Calculated properties

1. BaOsIr5P2 [P4/mmm]: GGA-PBE crystallographic density D_x 14.24 g/cm^3, energy above the convex hull of competing phases 22 meV/atom, cohesive energy 6.45 eV/atom, N(E_F) 0.51 per eV per atom